PET-OMat-S (machine-learned potential) run on TaFe6Zn in P4/mmm finished: elastic stiffness constant C11 = 154.8 GPa, elastic stiffness constant C12 = 197.7 GPa, elastic stiffness constant C13 = 125.2 GPa, elastic stiffness constant C33 = 202.1 GPa, elastic stiffness constant C44 = 66.42 GPa
PET-OMat-S (machine-learned potential) run on SrZn2Au2Al2 in R-3m, #166 finished: elastic stiffness constant C11 = 103.7 GPa, elastic stiffness constant C12 = 63.42 GPa, elastic stiffness constant C13 = 39.01 GPa, elastic stiffness constant C33 = 68.85 GPa, elastic stiffness constant C44 = -10.91 GPa
LDA run on AuAgO2 in R-3m, #166 (remark: doubtful: the cell is unstable against strain in DFT) finished: elastic stiffness constant C11 = 149.8 GPa, elastic stiffness constant C12 = 147.6 GPa, elastic stiffness constant C13 = 130.6 GPa, elastic stiffness constant C33 = 260.2 GPa, elastic stiffness constant C44 = 5.87 GPa
MACE-MPA-0 (machine-learned potential) run on NbPdAg in I4mm, #107, cell parameters taken from ZrPdAg finished: elastic stiffness constant C11 = 77.62 GPa, elastic stiffness constant C12 = 111.5 GPa, elastic stiffness constant C13 = 71.30 GPa, elastic stiffness constant C33 = 176.3 GPa, elastic stiffness constant C44 = 61.05 GPa